HfTi3O8 [C2/m] was studied in GGA-PBE, where its hole mass (harmonic mean over directions) equals 2.502 m_e. MgCdZn2O4 [R3m] (+1.5% biaxial strain in the (0001) plane, other dimensions held) was studied in GGA-PBE, where its hole mass (harmonic mean over directions) equals 0.559 m_e, its energy relative to the unstrained cell equals 4.207 meV/atom and its mean in-plane stress, positive in tension equals 3.505 GPa. Within r²SCAN, ZrSn2SiO8 [P3m1] (in the TiSn2SiO8 lattice) is found to have a hole mass (harmonic mean over directions) of 3.762 m_e. BaCaLuAsO6 [P4/nmm] was studied in GGA-PBE (remark: doubtful), where its hole mass (harmonic mean over directions) equals 1.305 m_e.